First-principles data

compound & space group & system & method & remark & result \\
\hline
CaCdTi2O6 & R3, #146 & neutral O vacancy (V_{O}) & r2SCAN meta-GGA & - & total magnetic moment change ΔM upon vacancy formation 0.00 μ_B \\
BaCaGa$_4$O$_8$ & Imm2 & (100) face & r2SCAN+rVV10 & from the mean of two faces 1.3 eV apart & χ (semilocal DFT) 2.60 eV; semi-local DFT ionization potential (IP) 6.40 eV \\